Nb$_{8}$Au [I4/mmm, tetragonal]; HSE06; calculated band gap: 0.00 eV
Ti$_{5}$Rh$_{4}$Pd [P4/mmm, tetragonal]; HSE06; calculated band gap: 0.00 eV
Y3PdAg2 [P-3m1]; HSE06; calculated band gap: 0.00 eV
In$_{5}$NP$_{2}$Sb$_{2}$ [R3m, rhombohedral], (11$\bar{2}$0) facet, 8.4 Å film; PBEsol; calculated band gap: 0.52 eV
PtBi$_{2}$Se [R$\bar{3}$m, rhombohedral], (11$\bar{2}$0) facet, 4.0 Å film; r2SCAN; calculated band gap: 0.00 eV
InGaTe [P3m1, trigonal], (11$\bar{2}$0) facet, 8.3 Å film; PBEsol; calculated band gap: 0.00 eV
hexagonal BN; rev-vdW-DF2; calculated band gap: 4.14 eV; vs measured: band gap = 6.4 eV (hexagonal, approximate)
In4AsSb3 [C2/m], (010) surface, 6.2 Å film; HSE06; calculated band gap: 0.00 eV
HfCuSiAs [P4/nmm, tetragonal], (100) facet, 7.2 Å film; HSE06; calculated band gap: 0.00 eV
YZr$_{2}$N$_{3}$ [P$\bar{3}$m1, trigonal]; HSE06; calculated band gap: 0.00 eV
ZrTiV$_{4}$Ge$_{4}$ [P4/m, tetragonal]; MS-PBEl; calculated band gap: 0.00 eV
HfZrGa2 [I-4m2]; r²SCAN+rVV10; calculated band gap: 0.00 eV
Sn$_{5}$Te$_{6}$ [C2/m, monoclinic]; HSE06; calculated band gap: 0.00 eV
V$_{3}$CoNi$_{2}$ [P4/mmm, tetragonal], (101) facet, 9.8 Å film; PBEsol; calculated band gap: 0.00 eV
ordered CdS$_{0.75}$Te$_{0.25}$ [Cm, monoclinic]; LDA; calculated band gap: 0.18 eV
YSc2S3 [P-3m1], (11-20) surface, 5.6 Å film; SOGGA; calculated band gap: 0.00 eV